Simulation summary

A freestanding (111) thin film (t = 2.22 nm) of cubic Ir in Fm-3m, No. 225 (10-monolayer film, J ∥ [1-21], 300 K) was studied in r2SCAN meta-GGA (remark: not checked against measurements), where its ballistic conductance per unit width G/W equals 50.2 G₀/nm, its G_ballistic/A equals 1.75 ×10¹⁵ S/m², its area-normalized ballistic conductance relative to bulk equals 0.879 and its ratio of electrical conductivity to that of the bulk for a common constant relaxation time equals 0.736. InAs (F-43m) with C on 6.25% of the As sites (1.1×10²¹ cm⁻³) (periodic array of neutral dopants, at the undoped r2SCAN+rVV10 lattice, no spin-orbit coupling) was studied in r2SCAN meta-GGA (remark: the same calculation in HSE06 missed its lab check; the doped cell's gap is inverted), where its optical band gap widening equals 0.385 eV. cation–anion codoped Pca2₁ HfO2 (Al on 6.25% of cation sites, F on 3.12% of anion sites) (relaxed lattice parameters and positions (zero stress), one Hf30Al2O62F2 SQS, no configurational averaging) was studied in HSE06 hybrid DFT, where its direction-averaged clamped-strain static permittivity equals 21.4, its static k value along the long a-axis at fixed strain equals 18.5, its static relative permittivity ε_r along the b axis at constant strain equals 23.0 and its static relative permittivity ε_r along the polar c-axis at constant strain equals 22.7. An In atom (neighbours O at 2.15, 2.16, 2.16, 2.28 and 2.35 Å; H at 1.93 Å; nearest metal Ga at 3.14 Å; 1.93 Å from the defect) at an O vacancy holding two H (charge +2; as one H on metal and a hydroxyl; the missing O was bonded to 4 In; nearest metals In at 2.1 Å, In at 2.3 Å, In at 2.6 Å, In at 2.6 Å and In at 3.3 Å) in amorphous In-Ga-Zn oxide (In:Ga:Zn = 4:2:3) was studied in HSE06 ΔSCF on r²SCAN geometries (remark: not checked against measurements; a learned potential made the glass; without the cell's charged background, about 0.2 eV higher per unit of positive charge), where its ΔBE(In 3d) relative to the In mean in the defect-free film equals 0.21 eV. the transformation of Si(OH)(NH2)3 plus H2O into NH3 plus Si(OH)2(NH2)2 under aqueous conditions (purely implicit solvation in pure water, undissociated molecules at 1 M) was studied in DLPNO-CCSD(T)/CBS//B3LYP-D4 plus ωB97M-V/SMD solvation (remark: checked against only a few measurements), where its ΔG of reaction (25 °C) equals -50.1 kJ mol⁻¹. A Ta atom (bonded to 5 N, and to O of the surface) of intact adsorbed Ta(NMe2)5 on amorphous InGaZnO4 with 6.9 OH groups/nm² (coverage = 0.86/nm2) was studied in r²SCAN+rVV10 (remark: one small patch, and a learned potential made the glass; the surface is metastable, as it has a lower form; at best metastable, as a reacted form is lower), where its minimum Ta–N bond length equals 2.00 Å, its maximum Ta–N bond length equals 2.35 Å, its Ta–O bond length to the surface equals 2.11 Å and its vertical position with respect to the top non-H surface atom prior to adsorption equals 1.6 Å. Within PBEsol (partly with r²SCAN force constants) + T-matrix and Boltzmann transport, niobium on the aluminum site (Nb(Al)) in corundum (Al2O3) (q = +2, n_def = 1 × 10²⁰ cm⁻³, no scattering by free carriers) (remark: the same calculation in r2SCAN missed its lab check on dopants that give free carriers; the defect's scattering is probably a little low) is found to have a mean phonon-defect scattering rate at 2 THz (force-constant perturbation only) of 0.57 ns⁻¹, a mean phonon-defect scattering rate at 3 THz (force-constant perturbation only) of 3.3 ns⁻¹, a mean phonon-defect scattering rate at 4 THz (force-constant perturbation only) of 13 ns⁻¹, a mean phonon-defect scattering rate at 6 THz (force-constant perturbation only) of 180 ns⁻¹, a mean phonon-defect scattering rate at 8 THz (force-constant perturbation only) of 150 ns⁻¹ and a mean phonon-defect scattering rate at 12 THz (force-constant perturbation only) of 170 ns⁻¹. an extra Ba atom in amorphous SiO2 (charge +2, Fermi level at mid-gap, mean over cells' lowest sites) was studied in PBEsol on r²SCAN geometries (remark: not checked against measurements; a learned potential made the glass), where its incorporation energy with respect to bulk Ba equals -2.62 eV and its solution energy relative to an isolated Ba atom equals -4.74 eV. Within HSE06 (partly with r²SCAN force constants) + T-matrix and Boltzmann transport, interstitial hydrogen (H(i)) in cubic C in Fd-3m, No. 227 (neutral charge state with 1 unpaired electron) (remark: the same calculation in r2SCAN missed its lab check; leaves out scattering by the defect's spin or reorientation; from a small supercell, whose images affect the defect strongly) is found to have a defect concentration for a 10% reduction in lattice thermal conductivity at 300 K of 5.9e+18 cm^-3 and a defect concentration for a 50% reduction in lattice thermal conductivity at 300 K of 1.1e+20 cm^-3. cubic Mo in Im-3m, No. 229 (uniaxial tension along [111] superimposed on a constant hydrostatic pressure of 4 GPa, other stress components relaxed, stress and strain relative to the hydrostatic state) was studied in DFT (PBEsol), where its true tensile stress σ at ε = 15% equals 27.3 GPa, its true tensile stress σ at ε = 17.5% equals 30.0 GPa, its true tensile stress σ at ε = 20% equals 32.3 GPa, its true tensile stress σ at ε = 22.5% equals 33.7 GPa and its true tensile stress σ at ε = 25% equals 33.0 GPa. the gas-phase reaction CrO2F2 → CrO2F + F was studied in a collision-limit estimate on r²SCAN-D4//PBE0-D3(BJ) (remark: not checked against measurements), where its upper bound on log10(k∞/s⁻¹) at 200 °C equals -32.9, its upper bound on log10(k∞/s⁻¹) at 300 °C equals -24.1 and its upper bound on log10(k∞/s⁻¹) at 400 °C equals -17.8. An ordered monolayer of the phosphonic acid C18H39O3P (R-PO(OH)2 → RPO3* + H2, R = octadecyl) on pristine (100) face of TiN (surface density 4.48 molecules per nm², 2 in each cell) was studied in BEEF-vdW on rev-vdW-DF2 geometries (remark: not checked against measurements), where its work function of the bare surface equals 3.14 eV. The etch step ClF3(g) → Cl (on 3 W) + F (on 1 W) + 2 F (each on 2 W) (ClF3 breaking its Cl-F bond) on (110)-oriented tungsten with a clean surface (periodic surface cell, 1.13 nm² in area) was studied in rev-vdW-DF2//r²SCAN+rVV10 (remark: not checked against measurements), where its reaction energy with the separated reactants as the zero of energy equals -11.96 eV. Within r2SCAN meta-GGA, an In atom (bonded to 6 O; 2.73 Å from the defect) at interstitial H (charge -1; as a hydroxyl; nearest metals Zn at 2.4 Å, Zn at 2.5 Å, In at 2.6 Å, In at 2.6 Å and In at 2.7 Å) in amorphous InGaZnO_x (In/Ga/Zn molar ratio 2/1/3) (remark: not checked against measurements; a learned potential made the glass; metals trap two of the electrons, and in HSE06 such forms are almost never as stable as charge +1; includes a lasting rearrangement of the glass; without the cell's charged background, about 0.2 eV higher per unit of positive charge; with the core hole its sign may differ) is found to have an initial-state In 1s binding energy relative to the average for indium in the defect-free film of 0.37 eV and a ΔE_B(In 1s, initial state) with respect to the same site in the defect-free cell of 0.11 eV. Within r2SCAN meta-GGA, an In atom (with a share of the trapped electrons; neighbours O at 2.15, 2.27, 2.29 and 2.35 Å; nearest metal Zn at 2.70 Å; 1.93 Å from the defect) at an O vacancy (charge 0; the missing O was bonded to 3 In and 1 Zn; nearest metals Zn at 1.6 Å, In at 1.9 Å, In at 2.5 Å, In at 2.9 Å and In at 3.1 Å) in amorphous InGaZnO_x (In/Ga/Zn molar ratio 3/1/2) (remark: not checked against measurements; a learned potential made the glass; it may ionize in a larger cell; with the core hole its sign may differ) is found to have an initial-state In 1s binding energy relative to the average for indium in the defect-free film of 0.33 eV and a ΔE_B(In 1s, initial state) with respect to the same site in the defect-free cell of -0.21 eV. gaseous Sn(O)H (name: hydridooxotin) was studied in ωB97X-D3(BJ), where its ω_harm (mode 1 of 3, numbered by increasing wavenumber) equals 388 cm⁻¹, its ω_harm (mode 2 of 3, numbered by increasing wavenumber) equals 582 cm⁻¹ and its ω_harm (mode 3 of 3, numbered by increasing wavenumber) equals 1736 cm⁻¹. The recoil ejection of Si from the surface of bare Si(100) p(2x2) slab with tilted dimers (kick 25° from the outward normal at a random open azimuth to the Si atom, which has 3 Si-Si bonds to the surface and is outermost, 1.18 nm² cell at 0 K, one trajectory after a recoil of 9.555 eV) was studied in r²SCAN molecular dynamics, where its E_kin,⊥ of the Si atom at 7.89 fs equals 7.08 eV, its E_kin,⊥ of the Si atom at 15.16 fs equals 5.68 eV, its E_kin,⊥ of the Si atom at 23.26 fs equals 4.19 eV, its E_kin,⊥ of the Si atom at 34 fs equals 2.85 eV, its E_kin,⊥ of the Si atom at 46.1 fs equals 2.00 eV and its E_kin,⊥ of the Si atom at 61.23 fs equals 1.33 eV. cubic Al3Sc in Pm-3m, No. 221 (L1_2 phase, under uniaxial tensile stress along [111]) was studied in RPBE (remark: not checked against measurements), where its ε_eng at peak tensile stress equals 27.5 %. Within ωB97M-V//ωB97X-D3(BJ), the gas-phase reaction MoCl5 + SiH3NHSiH3 → Mo(N(SiH3)2)Cl4 + HCl (second reactant: a molecular model of an imide bridge; surface modeled: silicon nitride) (remark: not checked against measurements) is found to have a reaction enthalpy ΔH_r (298 K) of -31.9 kJ mol⁻¹, a ΔG of reaction at 100 °C and 1 bar of -13.1 kJ mol⁻¹, a ΔG of reaction at 200 °C and 1 bar of -8.6 kJ mol⁻¹, a ΔG of reaction at 300 °C and 1 bar of -4.4 kJ mol⁻¹ and a ΔG of reaction at 400 °C and 1 bar of -0.3 kJ mol⁻¹. Within HSE06-D3(BJ)//r²SCAN+rVV10, the reaction WF6 → WF5* + F* at a full inhibitor layer of bis(dimethylamino)dimethylsilane (bound by SiMe2(NMe2)2 + H* → SiC4H12N* + C2H7N; 2.1 per nm²), less one molecule per cell, on amorphous SiO2 with 4.1 OH/nm² (1.45 nm² of surface per supercell) (remark: not checked against measurements; one patch of a glass that a learned potential made; the reference layer relaxed to a lower form; the slab has a lower form) is found to have a ΔE‡ relative to the separated reactants of 1.40 eV, an activation barrier from the adsorbed state of 1.93 eV and a TS energy on the inhibited surface relative to that on the uninhibited surface, each at its best site of 0.97 eV. A C atom (bonded to 3 H and Si; C-Si 1.86 Å; one of 5 alike) of intact adsorbed SiMe3(NHSiMe3) on uncovered (111) face of rhodium (coverage = 1.01/nm2) was studied in PBEsol ΔSCF on r²SCAN+rVV10 geometries (remark: not checked against measurements; at best metastable, as a reacted form is lower), where its core-level C 1s binding-energy shift (relative to C bonded to 3 H and Si in gaseous SiMe3(NHSiMe3), after adding the adsorbate-free surface's work function) equals -0.76 eV. Within HSE06 hybrid DFT, a regular Si-Si bond near the interface of SiO2 on Si(001) under 1.5% biaxial tension (1.5 Å into the Si from interface 1, at a site bonded to 1 O + 3 Si) (remark: one site in one model; one charge is only metastable; this method missed its lab check; includes rebonding) is found to have a total mass-weighted displacement, +2/0 of 6.8 amu^½ Å. A vacant nitrogen site complexed with titanium on the silicon site (Vac(N)–Ti(Si)) in β-Si3N4 in P63/m, No. 176 (charge -2, spin 1/2, on the N site with 3 Si at a mean 1.74 Å, about Cs symmetry, nucleus: Si with 4 N at 1.67 to 1.75 Å, 3.02 Å from the atom with the most spin) was studied in DD-PBE0 on HSE06 geometries (remark: the isotropic part lacks core polarization), where its ²⁹Si Fermi contact term equals -14.0 MHz and its b(²⁹Si) (A∥ = a + 2b) equals -1.13 MHz. Within ωB97M-V//ωB97X-D3(BJ), the gas-phase ion-pair formation e⁻ + BMeF2 → BMeF⁺ + F⁻ + e⁻ (remark: not checked against measurements) is found to have a thermochemical threshold at 0 K of 10.87 eV.